| compound | symmetry | case | method | result |
|---|---|---|---|---|
| Cu3AuLi2 | P4/mmm | - | SCAN | near-Fermi-level density of states (DOS, window half-width ≈ 0.2 eV) 0.285 states/eV per atom |
| AlPt2CaSr | Imm2 | - | GGA-PBEsol | Debye temperature from elastic constants 250.7 K |
| HgPb2SSe2 | P3m1 | - | r2SCAN+SOC | electron effective mass 0.15 mₑ |
| AgLuSSe | R-3m | biaxial ε_∥ = -1.5%, (11-20) plane | rev-vdW-DF2 | calculated E_g (direct) 1.427 eV |